Calculations on a (101) slab of intermetallic VCr<sub>2</sub>Mn<sub>3</sub> (P4/mmm) (d<sub>slab</sub> = 8.0 Å) with HSE06 yield a calculated E<sub>gap</sub> of 0.00 eV.
With PBEsol, we obtain for nickel-site lithium (next to 4 Cu, 1 Sb and 3 Sn) in nickel copper tin antimonide (Ni<sub>6</sub>Cu<sub>3</sub>Sn<sub>2</sub>Sb) (P-3m1) (on 1 of 24 sublattice sites) an electronic density of states near the Fermi level (within about 0.4 eV) of 0.530 states/eV per atom.
With PBEsol, we obtain for SrCaRh2Ge2 (P4mm) an electronic density of states near the Fermi level (within about 0.4 eV) of 0.572 states/eV per atom.
Calculations on the (0001) surface of Mn2Ga2Sn (P-3m1) (14.9 Å film) with LDA yield a calculated E<sub>gap</sub> of 0.00 eV.
Experiment gives undoped Ga2S3 (Cc) a band gap of 3.2 eV. With HSE06, we obtain for Na substituting for Ga (site 1 of 2) in monoclinic Ga2S3 (Cc) (4.17% Na) a calculated widest band gap in the vicinity of the Fermi level of 2.273 eV and a calculated gap between the highest occupied and lowest unoccupied levels of 2.273 eV.
With rigid-ion Morse (force field), we obtain for Mg<sub>4</sub>SiGeO<sub>8</sub> (P3m1) a K<sub>0</sub> of 110 GPa.
With HISS, we obtain for intermetallic Fe<sub>2</sub>Co<sub>3</sub>Pd<sub>3</sub> (P3m1) a calculated E<sub>gap</sub> of 0.00 eV.
Calculations on a (101) film of WRh3Al2 (about 11 Å thick ({301} on the underlying tetragonal axes), with Ti for the outermost Al) with r2SCAN yield a vacuum work function of 3.70 eV.